an optimally tuned hybrid (PBE-based, with a spin-orbit correction) gives CsMgP7 (P212121, #19) a calculated optimally tuned hybrid-functional separation between the lowest direct gap and the fundamental gap of 0.02 eV.